Simulation summary

crystal	symmetry	system	functional	remark	result
Ta cluster with 5 atoms on Mo(110)	-	prior to any reaction with the substrate	r2SCAN+rVV10	this method missed its lab check	energy of the heaped or upright form less the flat-lying form 1.44 eV
amorphous HfO2 film surface with an areal OH density of 6.7/nm²	-	reaction O-H* + Hf(NMe2)4 → O-Hf(NMe2)3* + HNMe2 (Hf(NMe2)4 = tetrakis(dimethylamido)hafnium) at a full inhibitor layer of methanethiol (bound by MeSH + OH* → CH3S* + H2O; 3.3 per nm²), less one molecule per cell,, surface cell area 1.19 nm²	r2SCAN+rVV10	not checked against measurements; one patch of a glass that a learned potential made	apparent activation energy relative to the separated reactants -1.21 eV; surface reaction barrier starting from the adsorbed state 0.03 eV; inhibitor-induced shift in transition-state energy (inhibited minus uninhibited surface, each at its best site) 0.84 eV; ΔE, separated reactants → adsorbed products -1.83 eV; reaction energy between isolated reactants and isolated products -1.72 eV
elementary step NH3* + Cl* → NH2* + HCl* on hexagonal MoSi2(10-11) with Si termination	-	-	optB88-vdW//rev-vdW-DF2	not checked against measurements	ΔE_r (each adsorbed species calculated separately) 0.73 eV
c-boron nitride	-	H_N, q = +1, 1 unpaired spin	HSE06	from a small supercell, whose images affect the defect strongly	on-site IFC of H (softest axis) 4.1 eV/Å²; on-site force constant of H along the intermediate principal axis 4.2 eV/Å²; on-site IFC of H (stiffest axis) 16.8 eV/Å²
OH/NH-covered β-Si3N4(0001), with 6.0 OH nm⁻² and 6.0 NH nm⁻²	-	HfCl4 adsorbed on a full inhibitor layer of bis(dimethylamino)dimethylsilane (bound by SiMe2(NMe2)2 + H* → SiC4H12N* + C2H7N; 2.0 per nm²), less one molecule per cell,, 10 Pa gas pressure, 1.50 nm² cell	transition-state theory on ωB97M-V//r2SCAN+rVV10	not checked against measurements; the slab has a lower form; with estimated vibrations	log10(θ) at adsorption-desorption equilibrium for the intact molecule, 250 °C, reactions ignored 0.0
clean copper (111) surface	-	reaction CoCp2 → Co(C5H5)* + C5H5* (CoCp2 = bis(cyclopentadienyl)cobalt), surface cell area 0.88 nm²	optB88-vdW//r2SCAN+rVV10	r2SCAN+rVV10 missed its lab check on barriers; a higher saddle may lie on the way; an unconfirmed saddle	surface reaction barrier starting from the adsorbed state 1.76 eV; apparent activation energy relative to the separated reactants 0.62 eV
CoSi2	Fm-3m	interstitial Ag	RPBE	not checked against measurements; may not be converged with the cell's size	relative formation energy of Ag (most stable site = 0) under extreme Co-rich conditions, at which a native defect forms at no energy cost 0.66 eV; relative formation energy of Ag (most stable site = 0) under extreme Si-rich conditions, at which a native defect forms at no energy cost 1.55 eV; relative formation energy of Ag (most stable site = 0) at chemical potentials midway between the two limits 1.10 eV
Zr3Cu4Si2	P-62m	r2SCAN-optimized geometry	r2SCAN + Boltzmann transport with a constant mean free path	this method missed its lab check; a component's sign depends on the scattering that is assumed	normal Hall coefficient at 295 K (low field along a, negative for n-type conduction) -9.25 ×10⁻¹⁰ m³/C; ordinary weak-field Hall coefficient at 295 K with the field along the c axis (negative for electron-like carriers) -2.77 ×10⁻¹⁰ m³/C; ordinary Hall coefficient R_0 in the weak-field limit at 295 K, averaged over directions (negative for electron-like carriers) -7.09 ×10⁻¹⁰ m³/C
gas-phase dissociative electron attachment e⁻ + SiH2(OiPr) → SiH(OiPr)⁻ + H	-	-	r2SCAN-D4//ωB97X-D3(BJ)	not checked against measurements	0 K thermochemical threshold energy 1.94 eV
amorphous SiO2 film surface with an areal OH density of 4.1/nm²	-	MoCl5 adsorbed on a full inhibitor layer of trimethoxy(propyl)silane (bound by Si(nPr)(OMe)3 + H* → SiC5H13O2* + CH4O; 2.8 per nm²), less one molecule per cell,, 10 Pa gas pressure, 1.45 nm² cell	transition-state theory on r2SCAN+rVV10	not checked against measurements; one patch of a glass that a learned potential made; the slab has a lower form; with estimated vibrations	log10(θ) at adsorption-desorption equilibrium for the intact molecule, 400 °C, reactions ignored -5.6
monoclinic HfO2(010) between TiN(001) electrodes with 3.7 more O per nm²	-	O atom (bonded to 3 Hf at 2.00 to 2.18 Å; 4.3 Å into the monoclinic HfO2(010) from the electrode's outer plane) in a stack	r2SCAN ΔSCF	atoms' shifts narrowly missed their lab check; one small model of the interface; the shift's zero is unsure by a few tenths of an eV	ΔBE(O 1s) vs. the mean in monoclinic HfO2(010) at 3–5.5 Å from the metal -0.31 eV
amorphous In-Ga mixed oxide with a molar In-to-Ga ratio of 2:1	-	H atom (of a hydroxyl; nearest O at 0.989 and 1.87 Å; its O has In at 2.11 Å (which has 5 O), In at 2.25 Å (5 O), In at 2.31 Å (6 O)) at interstitial H (charge +1; as a hydroxyl; nearest metals In at 2.5 Å, In at 2.6 Å, Ga at 2.6 Å, In at 2.6 Å and In at 2.7 Å)	LAK on r2SCAN geometries	such values missed their lab check, which had only other elements; a learned potential made the glass	²H NMR quadrupolar coupling parameter C_Q 0.219 MHz; asymmetry parameter of the nuclear quadrupole interaction 0.07